InGa4ScN6 (P3m1) was studied in MACE-MPA-0 (machine-learned potential), where its stiffness matrix element C44 equals 33.44 GPa.
Cd₃Mn (#123) was studied in PET-OMat-S (machine-learned potential) (remark: doubtful: it relaxed to a cell whose proportions differ from the given one's by over 8%), where its stiffness matrix element C44 equals 53.50 GPa, its highest phonon frequency at q = 0 for the cell used in the calculation equals 167.0 cm-1 and its Hill-averaged Poisson ratio equals 0.274.
rock-salt CNb was studied in GGA-PBE, where its stiffness matrix element C44 equals 167.5 GPa. Experimentally, CNb (Fm-3m) has a C44 of 150 GPa (rock salt, single crystal).
AlGaInP₃ (#156) was studied in PET-MAD-S 1.6 (machine-learned potential), where its stiffness matrix element C44 equals 33.73 GPa.